Simulation summary

At the r2SCAN+U+rVV10 level, MnMoO4·H2O (C2/c) shows a volumetric mass density of 3.52 g cm⁻³ and a formation energy with respect to competing phases of 40 meV atom⁻¹.

At the DFT (PBE) level, CrPtSb (F-43m) shows a volumetric mass density of 10.18 g cm⁻³, a formation energy with respect to competing phases of 205 meV atom⁻¹, a cohesive energy of the solid of 4.26 eV per atom and an electronic DOS g(E_F) of 0.71 per eV per atom.

At the DFT (r2SCAN) level, La3Sn3Ge2 (Cmcm) shows a volumetric mass density of 6.99 g cm⁻³, a cohesive energy of the solid of 4.42 eV per atom and an electronic DOS g(E_F) of 0.657 per eV per atom.

At the DFT (r2SCAN) level, RbKPa2Si4O14 (Amm2) shows a volumetric mass density of 4.09 g cm⁻³, a formation energy with respect to competing phases of -9 meV atom⁻¹ and a cohesive energy of the solid of 6.51 eV per atom.

According to DFT (r2SCAN), BaCaRh4P4 (P4/mmm) has a volumetric mass density of 6.67 g cm⁻³, a formation energy with respect to competing phases of 26 meV atom⁻¹, a cohesive energy of the solid of 5.02 eV per atom and an electronic DOS g(E_F) of 0.35 per eV per atom.

According to DFT (r2SCAN), K2B2S3O13 (C2) has a volumetric mass density of 2.48 g cm⁻³, a formation energy with respect to competing phases of 33 meV atom⁻¹ and a cohesive energy of the solid of 4.86 eV per atom.

At the r2SCAN+rVV10 level, BiCdO2I (P4mm) shows a volumetric mass density of 7.02 g cm⁻³, a formation energy with respect to competing phases of 20 meV atom⁻¹ and a cohesive energy of the solid of 3.38 eV per atom.

According to r2SCAN+rVV10, Fe(TeO3)F (P21/c) has a volumetric mass density of 5.29 g cm⁻³, a formation energy with respect to competing phases of -24 meV atom⁻¹ and a cohesive energy of the solid of 4.47 eV per atom.

Experimentally, Mn2F5 (phase not stated) has a density of 3.93 g/cm³ (powder, X-ray density from the cell, X-ray diffraction). At the r2SCAN+U level, Mn2F5 (Imma) shows a volumetric mass density of 3.28 g cm⁻³ and a formation energy with respect to competing phases of 9 meV atom⁻¹.

At the r2SCAN+U+rVV10 level, Tl4Mg2FeCl11 (Amm2) shows a volumetric mass density of 4.54 g cm⁻³.

According to DFT (r2SCAN), ScIrSi (Pnma) has a volumetric mass density of 9.23 g cm⁻³, a formation energy with respect to competing phases of -116 meV atom⁻¹, a cohesive energy of the solid of 6.51 eV per atom and an electronic DOS g(E_F) of 0.26 per eV per atom.

According to DFT (PBE), B2 ZrZn has a volumetric mass density of 6.99 g cm⁻³, a formation energy with respect to competing phases of -47 meV atom⁻¹, a cohesive energy of the solid of 3.94 eV per atom and an electronic DOS g(E_F) of 0.20 per eV per atom.

According to r2SCAN+rVV10, KNaTiO3 (C2/c) has a volumetric mass density of 3.12 g cm⁻³, a formation energy with respect to competing phases of -14 meV atom⁻¹ and a cohesive energy of the solid of 5.30 eV per atom.

According to DFT (r2SCAN), LaRhTe (P213) has a volumetric mass density of 7.88 g cm⁻³ and a cohesive energy of the solid of 4.91 eV per atom.

In the lab, RbIO4 (I41/a) shows a density of 3.918 g/cm³ (tetragonal, given as specific gravity). According to DFT (PBE), scheelite RbIO4 has a volumetric mass density of 3.69 g cm⁻³ and a cohesive energy of the solid of 3.11 eV per atom.

As measured, AlPO4 (phase not stated) has a density of 2.6 g/cm³ (298 K). According to DFT (r2SCAN), AlPO4 (P-3) has a volumetric mass density of 1.37 g cm⁻³, a formation energy with respect to competing phases of 39 meV atom⁻¹ and a cohesive energy of the solid of 5.88 eV per atom.